Simulation summary

Q: What does r2SCAN+D4 give for the neutral rubidium vacancy (V_{Rb}) in RbKAuSb (No. 11) (32-atom simulation cell) (remark: doubtful: the result may have an error that comes from the set-up or the analysis)?
A: The highest spin magnetic moment among all atomic sites is 0.078 μ_B.